Calculated properties

Q: What does DFT-r2SCAN give for Hf substituting for Sc in ScCu5Sn2 [P4/mmm] (1 in 4)?
A: The a-axis length is 4.258 Å, the lattice parameter c is 6.749 Å, the avg. dopant–NN distance (14 neighbors) is 2.947 Å and the lattice volume change on a per-atom basis is -0.098 %.

Task: estimate the DFT-PBEsol result for the (11-20) surface of SrMgGa4 [P-6m2] (6.6 Å film).
Answer: surface energy σ 0.77 J/m²